CH<sub>3</sub>C(C)CH* → CH<sub>3</sub>CC* + CH* on Mo(110) / r2SCAN+rVV10//rev-vdW-DF2 (remark: not checked against measurements) / reaction energy (each species adsorbed separately) -0.96 eV
clean (0001) surface of ruthenium, reaction Hf(NEtMe)4 → Hf(NEtMe)3* + NEtMe* (Hf(NEtMe)4 = tetrakis(ethylmethylamido)hafnium) at a full inhibitor layer of (dimethylamino)trimethylsilane (bound by SiMe3(NMe2) → SiC5H14N* + ½ H2; 1.9 per nm²), 1.57 nm² cell / rev-vdW-DF2//r2SCAN+rVV10 (remark: not checked against measurements; the inhibitors move aside, over an unknown barrier) / reaction energy (from the separated reactants to the adsorbed products) 1.14 eV